DFT results

ZrTaS4 (P2/m) was studied in optB86b-vdW, where its magnetization M equals 0.00 Bohr magnetons per atom.
the (101) AgCuCdGeSe4 surface (I-4) was studied in r2SCAN+rVV10, where its γ_surf equals 0.56 J/m^2.
The (210) surface of antiperovskite Mn3SnN (Pm-3m) was studied in r²SCAN, where its work function Φ equals 4.07 eV.
Within DD-r2SCANH, NiSi64 (R-3m) is found to have a calculated electronic band gap of 0.87 eV.
Within r²SCAN, Ce3Zr5O16 (C222) is found to have an average volume per atom of 12.2 Å³/atom.
AcAlO3 (Pm-3m) was studied in r2SCAN+rVV10, where its crystallographic density Dx equals 8.77 g/cm^3, its E_hull (compound itself excluded from the hull) equals -145 meV/atom and its cohesive energy per atom equals 6.91 eV per atom.
Within r²SCAN, SrMg9Zn2 (I41/amd) is found to have a K0 of 40 GPa.
Within r²SCAN, a neutral Al vacancy (V_Al) in GaAlN2 (P3m1) (at the Al-rich extreme) is found to have an E_f of 9.41 eV.